Calculations on the gas-phase abstraction WCl6 + H → WCl5 + HCl with transition-state theory with Eckart tunneling on PW6B95-D3(BJ)//ωB97X-D3(BJ) (remark: not checked against measurements; a lower saddle may exist; strong spin-orbit coupling is left out) yield a log10 rate constant (cm3 molecule-1 s-1, 100 °C, high-P limit) of -9.6, a log10 rate constant (cm3 molecule-1 s-1, 200 °C, high-P limit) of -9.5, a log10 rate constant (cm3 molecule-1 s-1, 300 °C, high-P limit) of -9.5 and a log10 rate constant (cm3 molecule-1 s-1, 400 °C, high-P limit) of -9.4.

With HSE06, we obtain for Br_{Se} in zinc-blende ZnSe (remark: this method missed its lab check) a highest stable charge state of 1 e and a q_min (lowest stable charge state) of 0.00 e.

With r²SCAN+rVV10, we obtain for the reaction [C6H5N]H* + Hf(NMe2)4 → [C6H5N]Hf(NMe2)3* + HNMe2 (Hf(NMe2)4 = tetrakis(dimethylamido)hafnium) at a full inhibitor layer of aniline (bound by aniline → C6H6N* + H*; 4.5 per nm²), less one molecule per cell, on bare TiSi2(001) in the C54 phase (slab cell with a surface area of 1.57 nm²) (remark: not checked against measurements; the slab has a lower form) a ΔE‡ (from the adsorbed state) of 1.55 eV.

Calculations on calcium and silicon co-doped Al0.67Sc0.33N, hexagonal BN-like polymorph with planarity enforced, 4.17% and 4.17% of cation sites respectively (zero stress, one Al28Sc16Si2Ca2N48 special quasirandom structure (SQS)) with r²SCAN+rVV10 yield an effective CN of Al of 4.6, an average bond length lav of Al of 1.978 Å, an effective CN of Sc of 4.8, an average bond length lav of Sc of 2.114 Å, an effective CN of Si of 4.5 and an average bond length lav of Si of 1.874 Å.

Calculations on gaseous ScCl3 (partial pressure 10 Pa in 100 Pa of N2) with unimolecular rate theory on ωB97M(2)//PBE0-D3(BJ) (remark: the same calculation in ωB97M-V missed its lab check on main-group rates; the vapour is mostly oligomers, which may decompose faster; faster routes may be missing) yield a lg(k_upper / s⁻¹) at 100 °C, one-step unimolecular decomposition via monomers, sum over channels of -62.5, a lg(k_upper / s⁻¹) at 200 °C, one-step unimolecular decomposition via monomers, sum over channels of -45.2, a lg(k_upper / s⁻¹) at 300 °C, one-step unimolecular decomposition via monomers, sum over channels of -33.9 and a lg(k_upper / s⁻¹) at 400 °C, one-step unimolecular decomposition via monomers, sum over channels of -26.1.

Calculations on the reaction Hf(OtBu)4 → C16H35HfO4* + H* (by C-H scission; Hf(OtBu)4 = tetrakis(tert-butoxo)hafnium) at a full inhibitor layer of 3-hexyne (bound by hexyne → C6H9* + ½ H2; 3.2 per nm²) on bare Ru(0001) (1.57 nm² cell) with optB88-vdW//r²SCAN+rVV10 (remark: not checked against measurements; an unconfirmed saddle; the inhibitors move aside, over an unknown barrier) yield a saddle-point energy relative to the isolated reactants of 1.28 eV, a ΔE‡ (from the adsorbed state) of 2.59 eV and a transition-state destabilization by the inhibitor (positive if raised), inhibited minus uninhibited surface at their respective best sites of 3.00 eV.

With RPBE ΔSCF on r²SCAN+rVV10 geometries, we obtain for a C atom (bonded to 3 H and C) of intact adsorbed EtOH on Co(0001) (clean surface) (1.19 nm⁻² coverage) (remark: not checked against measurements; the hole is probably overscreened in this small cell) a core-level C 1s binding-energy shift (relative to C bonded to 3 H and C in gaseous EtOH, after adding the adsorbate-free surface's work function) of -0.83 eV.

With PBEsol, we obtain for O_{i} in cubic gallium(III) phosphide (zero net charge) (remark: rough, as an atom is too loosely held to be harmonic) an on-site force constant of O along the softest direction of 0.7 eV/Å², an intermediate principal on-site spring constant k_mid of oxygen of 5.4 eV/Å² and an on-site force constant of O along the stiffest direction of 45.0 eV/Å².

Calculations on SiF3I* -> SiF3* + I* on IrSi(011) with Si termination, in the b < a < c setting with r²SCAN+rVV10//rev-vdW-DF2 (remark: not checked against measurements) yield a ΔEr (each adsorbed species calculated separately) of -1.90 eV.

Calculations on Rh(cyclo[C(CHCH3)CHCHCHCH])(chd) adsorbed on Rh(111) (chd: 1,3-cyclohexadiene) with optB88-vdW//rev-vdW-DF2 (remark: the same calculation in rev-vdW-DF2 missed its lab check) yield a ΔEf (vs. Rh(s), CH4(g), H2(g)) of 10.59 eV.

Calculations on wurtzite GaN with Zn on 4.17% of the cation sites and O on 4.17% of the anion sites (zero stress, one Ga46Zn2N46O2 special quasirandom structure (SQS)) with LDA (remark: not checked against measurements) yield an ε11^S (static, ⊥ c) of 9.80 and a clamped static relative permittivity along the c axis of 10.79.

Calculations on the reaction IrOCl3(g) → IrOCl2(g) + Cl(g) with B2GP-PLYP-D3(BJ)//ωB97X-D3(BJ) (remark: not checked against measurements) yield a 0 K bond dissociation energy of 2.15 eV.

With DD-PBE0 on HSE06 geometries, we obtain for Si on Al's site next to interstitial H in alpha-Al2O3 (R-3c) (charge +1, spin 1/2, about C1 symmetry, nucleus: Al with 6 O at 1.87 to 2.00 Å and 1 H at 1.91 Å, 1.91 Å from the atom with the most spin) (remark: this charge is never the stable one) an aluminum-27 nuclear quadrupole coupling eQV_zz/h of -1.32 MHz and a site spin magnetisation (Voronoi-cell integration) of 0.005 electrons.

Calculations on I_{As} in zinc-blende gallium(III) arsenide (charge state +2, free-carrier scattering neglected, defect concentration 1 × 10²⁰ cm⁻³) with PBEsol (partly with r²SCAN force constants) + T-matrix and Boltzmann transport (remark: the same calculation in r2SCAN missed its lab check on dopants that give free carriers; the defect's scattering is probably a little low) yield an avg. phonon-defect relaxation rate 1/τ_def (f = 0.5 THz) of 0.063 ns⁻¹, an avg. phonon-defect relaxation rate 1/τ_def (f = 1 THz) of 1.7 ns⁻¹, an avg. phonon-defect relaxation rate 1/τ_def (f = 1.5 THz) of 36 ns⁻¹, an avg. phonon-defect relaxation rate 1/τ_def (f = 2 THz) of 57 ns⁻¹, an avg. phonon-defect relaxation rate 1/τ_def (f = 3 THz) of 42 ns⁻¹ and an avg. phonon-defect relaxation rate 1/τ_def (f = 4 THz) of 76 ns⁻¹.

With RPBE on rescaled r²SCAN geometries, we obtain for a freestanding 3.07 nm thick membrane with (111) surface orientation, made of scandium trialuminide (#221) (thickness: 13 atomic layers, top-side adsorbate: ordered H at 3.5 atoms/nm², temperature: 300 K, transport direction: [10-1]) (remark: not checked against measurements) a ballistic conductance per unit width at E − EF = -0.2 eV of 15.8 G₀/nm, a ballistic conductance per unit width at E − EF = -0.1 eV of 14.3 G₀/nm, a ballistic conductance per unit width at E − EF = +0.1 eV of 15.3 G₀/nm and a ballistic conductance per unit width at E − EF = +0.2 eV of 14.7 G₀/nm.

With HSE06, we obtain for wurtzite-type AlN with zinc substituted on 8.33% and vanadium on 4.17% of the cation sites (zero stress, one Al42Zn4V2N48 special quasirandom structure (SQS)) (remark: the same calculation in r2SCAN+rVV10 missed its lab check) a high-frequency dielectric constant perpendicular to the c axis of 4.48 and an electronic contribution-only relative permittivity ε∞,33, 3 ∥ c of 4.66.

Calculations on β-phase Ga2O3 (C2/m) doped on O sites to Cl/(Cl + O) = 1.11 at.% (6.3×10²⁰ Cl atoms/cm³) (periodic array of neutral dopants, site beside 3 Ga (1 of them tetrahedral), at the undoped r2SCAN lattice, no spin-orbit coupling) with r2SCAN (remark: not checked against measurements) yield a penetration of the Fermi level into the conduction band of the impurity-free host with as many electrons in a uniform positive background of 0.840 eV.

With PBEsol on HSE06 geometries, we obtain for the (H_{i} + P_{Si}) complex in α-quartz silicon dioxide (charge -1, spin 1/2, about C1 symmetry, nucleus: Si with 4 O at 1.59 to 1.63 Å, 2.96 Å from the atom with the most spin) (remark: this charge is never the stable one; the isotropic part lacks core polarization) an isotropic hyperfine interaction with the ²⁹Si nucleus of 5.89 MHz and a ²⁹Si anisotropic HFCC A_aniso (A∥ = A_iso + 2A_aniso) of -0.54 MHz.

With a collision-limit estimate on ωB97M-V//PBE0-D3(BJ), we obtain for the gas-phase reaction SnH3(NH2) → SnH2(NH2) + H (remark: not checked against measurements) a log10 of an upper bound on the high-pressure rate constant in s⁻¹ at 200 °C of -17.0, a log10 of an upper bound on the high-pressure rate constant in s⁻¹ at 300 °C of -11.2 and a log10 of an upper bound on the high-pressure rate constant in s⁻¹ at 400 °C of -7.0.

With ωB97M(2)//PBE0-D3(BJ), we obtain for the gas-phase reaction VO(OiPr)3 → V(O)H(OiPr)2 + Me2CO (remark: not checked against measurements) a ΔH(298 K) of reaction of 180.7 kJ mol⁻¹.

Calculations on an O atom (bonded to 2 In and 2 Zn; 3.40 Å from the defect) at an O vacancy (charge 0; the missing O was bonded to 3 In and 1 Ga; nearest metals Ga at 1.5 Å, In at 1.8 Å, In at 2.3 Å, In at 2.8 Å and In at 3.8 Å) in amorphous In-Ga-Zn oxide (In:Ga:Zn = 4:1:1) with r2SCAN (remark: such values missed their lab check; a learned potential made the glass) yield a C_Q (e²qQ/h) of ¹⁷O of 2.51 MHz and a ηQ of 0.04.

With HSE06-D3(BJ)//r²SCAN+rVV10, we obtain for the reaction La* + 3 Hhfac(g) → La vacancy holding 3 H + La(hfac)3(g) at a top La atom (originally bonded to 6 O) on clean hexagonal La2O3(0001) surface (A = 1.20 nm² per surface cell) (remark: r2SCAN+rVV10 missed its lab check on which materials etch) an overall reaction energy per atom removed of -2.24 eV.

Calculations on the reaction N-H* + Hf(OtBu)4 → N-Hf(OtBu)3* + tBuOH (Hf(OtBu)4 = tetrakis(tert-butoxo)hafnium) at a full inhibitor layer of acetic acid (bound by AcOH + NH2* → C2H3O2* + NH3; 4.3 per nm²), less one molecule per cell, on amorphous Si3N4 with 4.3 NH2 and 4.3 NH per nm² (1.16 nm² cell, gas at 10 Pa) with transition-state theory on r²SCAN+rVV10 (remark: not checked against measurements; crowded by its periodic images; its edge-sharing tetrahedra may be unusually reactive; one patch of a glass that a learned potential made; the slab has a lower form; with estimated vibrations) yield an Arrhenius parameter Ea for the rate constant from the adsorbed state at 250 °C of 2.26 eV, a log10 of the forward prefactor in s⁻¹ at 250 °C, with the adsorbed state as the initial state of 13.1 and a log10(k/s⁻¹) from the adsorbed state at 250 °C of -8.7.

Calculations on Br-substituted, OH-terminated amorphous InGaZnO4 (rearranged, 1.7 OH nm⁻² replaced) (A = 1.16 nm² per surface cell) with HSE06//r²SCAN+rVV10 (remark: one patch of a glass that a learned potential made) yield a valence band maximum of the slab's upper half relative to vacuum of -7.72 eV and a lowest empty level of the top half of the slab, measured from vacuum of -4.55 eV.